First-principles data

- Ca6As2NS in P2_1/c, no. 14: DFT (r2SCAN) V_zz(As) -4.07 ×10²¹ V/m², EFG asymmetry (As) 0.35, size of the As NMR quadrupolar coupling C_Q 30.6 MHz, highest nuclear quadrupole resonance frequency of arsenic 15.6 MHz, V_zz(N) -1.45 ×10²¹ V/m², EFG asymmetry (N) 0.79
- Fe2NbSn in Fm-3m: DFT (r2SCAN) Fe spin moment magnitude (with SOC) 2.14 μ_B
- potassium lead cadmium chloride K2PbCdCl6 in P4mm, no. 99: DFT (r2SCAN) r2SCAN gap without SOC 2.89 eV
- lanthanum copper manganese sulfide La2CuMnS5 in Cmc2_1, no. 36: DFT (r2SCAN) Cu local moment -0.16 μ_B, Mn local moment 3.92 μ_B
- La2Pd2Zn in P4/mbm: DFT (r2SCAN) size of the Pd NMR quadrupolar coupling C_Q 162 MHz, highest nuclear quadrupole resonance frequency of palladium 46.1 MHz, V_zz(Zn) 1.93 ×10²¹ V/m², EFG asymmetry (Zn) 0.00, size of the Zn NMR quadrupolar coupling C_Q 5.68 MHz, highest nuclear quadrupole resonance frequency of zinc 1.71 MHz
- francium lithium americium bromide Fr2LiAmBr6 in Fm-3m, no. 225: r2SCAN+rVV10 E_hull 0.0 meV per atom, ρ 5.67 g/cc, E_form (SOC) -1.948 eV per atom
- strontium iron niobium oxide Sr2FeNbO6 in P2_1/c, no. 14: r2SCAN+U 3d orbital population per Fe atom (occupied states) 5.6, normalized first moment of the occupied Fe 3d projected density of states about the VBM -5.48 eV, 4d orbital population per Nb atom (occupied states) 2.6, normalized first moment of the occupied Nb 4d projected density of states about the VBM -3.69 eV, 2p orbital population per O atom (occupied states) 5.1, normalized first moment of the occupied O 2p projected density of states about the VBM -2.18 eV
- calcium ruthenium rhodium germanide CaRuRhGe2 in I-4m2, no. 119: DFT (r2SCAN) atomic volume 18.0 A^3/atom
- Pd2O2F3 in C2/c, no. 15: DFT (r2SCAN) ħω_p 1.47 eV, rms electron group velocity at E_F 2.24 ×10⁵ m/s, ρλ 54.9 ×10⁻¹⁶ Ω m², min. plasma freq. 0.25 eV, largest principal plasma frequency 1.83 eV, best-axis ρλ 35.2 ×10⁻¹⁶ Ω m²
- Mg-Hg compound MgHg2 in I4/mmm, no. 139: DFT (r2SCAN) absorption cross section per particle volume (C_abs/V) for a small sphere immersed in water, 400 to 700 nm 8.3 μm²/μm³, absorption cross section per particle volume (C_abs/V) for a small sphere immersed in water, 700 to 1350 nm 2.6 μm²/μm³
- La2RhAs2 in P63/mmc: r2SCAN+rVV10 nearest-neighbour bond length d(Rh–As) 2.47 Å, nearest-neighbour bond length d(La–As) 3.07 Å
- TiIr5Al4 in P4/mmm: DFT (r2SCAN) (remark: metallic, and in good metals electrons carry most of the heat) B/G 1.94, compressional wave velocity 5.59 km/s, transverse speed of sound 3.09 km/s, average sound velocity 3.45 km/s, Debye temp. 429 K, minimum phonon thermal conductivity 1.1 W/m-K
- LaRh2Sn4 in Pnma: DFT (r2SCAN) average Bader volume per La atom 21.8 Å3, average Bader volume per Rh atom 21.3 Å3, average Bader volume per Sn atom 22.0 Å3
- L10 GaFeNi2 in I4/mmm, no. 139: DFT (r2SCAN) E_f -0.24 eV per atom
- ruthenium palladium phosphide Ru6PdP4 in P-6m2, no. 187: DFT (r2SCAN) average interband ε₂ between 800 and 2500 nm 46
- MoNi9Ga2 in P4/mmm: DFT (r2SCAN) V_zz(Mo) 4.11 ×10²¹ V/m², EFG asymmetry (Mo) 0.00, size of the Mo NMR quadrupolar coupling C_Q 2.19 MHz, highest nuclear quadrupole resonance frequency of molybdenum 0.656 MHz, V_zz(Ga) 0.60 ×10²¹ V/m², EFG asymmetry (Ga) 0.00